LiInSe2 (Pna21) / WC / me* 0.21 m0
tin zinc oxide (SnZnO₂) (P4mm) / PBE+D3(BJ) (remark: doubtful) / me* 0.32 m0
GeSi15 (P3m1), +1.2% shear strain between [0001] and [11-20] / GFN1-xTB (tight binding) (remark: doubtful: the gap is so narrow that the bands may be inverted) / me* 0.32 m0
Ga4 S1 Se3 (P3m1), -4.5% (0001) biaxial strain, out-of-plane dimension fixed / LDA / me* 0.40 m0
Cd1 Ge1 O4 Pb2 (I4mm) / rVV10 (remark: doubtful) / me* 3.18 m0
Ge2 S1 Se1 (Pmn2₁), (010)-plane biaxial strain: -1% / rev-vdW-DF2 / me* 0.30 m0
lead scandium niobium oxide (Pb₂ScNbO₆) (P4/mmm) / PBEsol (remark: doubtful) / me* 0.43 m0
Se3 Te1 Zn4 (P4̄3m), at p = 4 GPa / r2SCAN+D3(BJ) / me* 0.15 m0